Simulation summary

tetragonal Ba₂TiSnO₆ (barium titanium tin oxide) (space group P4/mmm), ordered P4/mmm structure with 67% unlike-atom pairs
functional: revTPSS
remark: doubtful: it includes the strain energy of another functional's geometry
ΔE vs. Fm-3m order: 7.112 meV atom⁻¹

tetragonal Sr₂HgGe (strontium mercury germanide) (space group P4/mmm), ordered P4/mmm structure with 67% unlike-atom pairs
functional: PBEsol+D3
remark: doubtful: it includes the strain energy of another functional's geometry
ΔE vs. Fm-3m order: 51.87 meV atom⁻¹

tetragonal Sc-Ag-In compound ScAgIn₂ (space group P4/mmm), ordered P4/mmm structure with 67% unlike-atom pairs
functional: r²SCAN
remark: doubtful: the cells may differ in a second way, such as a distortion that only some of them made, so their differences needn't come from the stated change
ΔE vs. Fm-3m order: -125.1 meV atom⁻¹

tetragonal Zr-Co-Al compound ZrCo₂Al (space group P4/mmm), ordered P4/mmm structure with 33% unlike-atom pairs
functional: MS0
remark: doubtful: it includes the strain energy of another functional's geometry
ΔE vs. Fm-3m order: 270.6 meV atom⁻¹